4H-silicon carbide, Sn at the C position, 4H polytype, C(h) site, q = +2, no phonon-carrier scattering, directionally averaged | r2SCAN + T-matrix and Boltzmann transport (remark: this method missed its lab check on dopants that give free carriers; the defect's scattering is probably a little low; rough, as it's largely extrapolated to long waves; rough, as its electronic state depends on the k-points) | κ_ph (T = 300 K, n_def = 1 × 10²¹ cm⁻³) 32.5 W/mK